{"formula": "NH₂- and NH-covered beta-phase Si₃N₄(0001) (6.0 and 6.0 per nm², respectively)", "case": "Br atom (bonded to Br) of intact adsorbed Br2, at a coverage of 0.67/nm²", "xc": "r²SCAN ΔSCF on r²SCAN+rVV10 geometries", "remark": "its lab check passed, but had no case like this; less sure, as electrons probably drifted into a level that the hole pulls down", "Br 3d5/2 BE (vs. E_vac of the adsorbate-free surface, one-point calibration to experiment) [eV]": 72.71}
{"formula": "pristine p(2×2)-reconstructed Si(100) with buckled dimers", "case": "Br atom (bonded to Si of the surface; one of 2 alike) of reacted Br2 (split into 2 × Br (on Si)), at a coverage of 0.85/nm²", "xc": "HSE06 ΔSCF on r²SCAN+rVV10 geometries", "remark": "its lab check passed, but had no case like this; other products may be lower", "Br 3d5/2 BE (vs. E_vac of the adsorbate-free surface, one-point calibration to experiment) [eV]": 74.09}